DFT results

TlInF2 (Imma) was studied in rVV10 (remark: doubtful: the cell and its end members may not have kept one structure), where its ΔE_mix vs. P4/nmm TlF and P4/nmm InF equals -2.209 meV per atom.